r2SCAN on HSE06 geometries gives Na on Mg's site next to Na on Mg's site in MgO (Fm-3m) (charge -1, spin 1/2, about C2v symmetry) (remark: HSE06, which gave the structure, may spread the hole too far) a net spin magnetization summed over all Mg sites of -0.02 electrons, a net spin magnetization summed over all Na sites of 0.00 electrons and a net spin magnetization summed over all O sites of 1.02 electrons.
hybrid DFT (HSE06) predicts that the (Mg_Si–Ti_Si) defect complex in β-Si₃N₄ (spin-1/2 center with charge -1 and roughly C1 symmetry) has a net spin magnetization summed over all Mg sites of 0.00 electrons, a net spin magnetization summed over all N sites of 0.99 electrons, a net spin magnetization summed over all Si sites of 0.01 electrons and a net spin magnetization summed over all Ti sites of 0.00 electrons.